Computed values

(111)-cut slab of r-phase (R3) HfO<sub>2</sub> with 4 cationic layers and vacuum on both sides, indexed on a 5.1 × 5.1 × 5.1 Å cell, bare, faces named by its polarization as cut | r²SCAN on r²SCAN+rVV10 geometries (remark: not checked against measurements; the film left that phase as it relaxed, and what it became depends on the search) | surface excess energy per unit area relative to the parent crystal, averaged over both sides 1.064 J/m² | relative energy ΔE referenced to monoclinic P21/c bulk 569.3 meV per cation | ΔE<sub>vac</sub> (P+ surface minus P− surface) -1.81 eV
Pca2_1 ZrO<sub>2</sub> (011) slab in vacuum (4 cation layers), polar axis c, bare, faces named by its polarization as cut | LDA on r²SCAN+rVV10 geometries (remark: not checked against measurements; the film left that phase as it relaxed, and what it became depends on the search) | surface excess energy per unit area relative to the parent crystal, averaged over both sides 1.301 J/m² | relative energy ΔE referenced to monoclinic P21/c bulk 807.9 meV per cation | ΔE<sub>vac</sub> (P+ surface minus P− surface) 0.00 eV
Pca2_1 Hf<sub>0.5</sub>Zr<sub>0.5</sub>O<sub>2</sub> (001) slab in vacuum (6 cation layers), polar axis c, Hf and Zr in alternate planes, at +3% biaxial strain, bare, faces named by its polarization as cut | one-shot HSE06 on r²SCAN+rVV10 orbitals and geometries (remark: not checked against measurements; the film left that phase as it relaxed, and what it became depends on the search) | surface excess energy per unit area, averaged over both sides and referenced to the equally strained crystal 1.222 J/m² | E − E<sub>bulk</sub>(monoclinic P21/c, unstrained) 502.3 meV per cation